First-principles data

1. LaPt2Al in Pnma: r²SCAN density 11.58 g/cm³, energy above competing phases 42 meV/atom, cohesive energy 5.91 eV/atom, states at Fermi level 0.39 per eV per atom
2. orthorhombic HfIBr in Pnma, orthorhombic: HSE computed band gap 1.1 eV
3. monoclinic ferric oxychloride in Cm, monoclinic: r2SCAN+U density 3.48 g/cm³, energy above competing phases 28 meV/atom [expt.: FeOCl (Pmmn): density = 3.606 g/cm³ (single crystal, X-ray density)]
4. hexagonal rhodium monoboride in P63/mmc, hexagonal: the RPA on formation and cohesion (on PBEsol's orbitals) formation energy by the RPA -0.37 eV per atom, cohesive energy by the RPA 5.82 eV per atom
5. cubic DyAu4In in F-43m, cubic: GGA-PBE energy of formation -0.4 eV per atom
6. Lu3O4F in C2/c: r²SCAN net moment 0.0 μB per atom
7. orthorhombic LiFe2AsO6 in Pmn21, orthorhombic: r2SCAN+U energy above competing phases 12 meV/atom
8. hexagonal LiNiScS3 in P6322, hexagonal: r2SCAN+rVV10 largest atomic moment 1.37 μB, magnetisation 0.00 T, lead of parallel spins over the best other order -131 meV per magnetic atom
9. monoclinic Na2MnO3 in C2/m, monoclinic: r2SCAN+U density 4.00 g/cm³, energy above competing phases -76 meV/atom
10. hexagonal NaBeN in P63/mmc, hexagonal: r²SCAN energy of formation -0.7 eV per atom
11. rhombohedral MnReF6 in R3, rhombohedral: r2SCAN+U energy of formation -2.5 eV per atom
12. FeSi-type osmium monosilicide in P213, cubic, temperature: 300, doping: 20: scattering in proportion to the density of states in r2SCAN Seebeck coefficient with 10²⁰ electrons per cm³ at 300 K, with scattering in proportion to the density of states -356 μV/K, Seebeck coefficient with 10²⁰ holes per cm³ at 300 K, with scattering in proportion to the density of states 215 μV/K
13. tetragonal NaCuNiF6 in P42/m, tetragonal: r2SCAN+U energy above competing phases 35 meV/atom
14. tetragonal MgZnF4 in I41/a, tetragonal: r2SCAN+rVV10 volume 11 Å³ per atom
15. β-NaVO3 in Pnma, ion: Na, by: vacancy, directions: 1: r2SCAN (on a learned potential's structures, which DFT didn't relax again where its forces were small, with any size correction from that potential's own relaxations) migration barrier for Na by vacancies 0.31 eV
16. cubic Cs2AgWCl6 in Fm-3m, cubic: r2SCAN+rVV10 net moment 0.0 μB per atom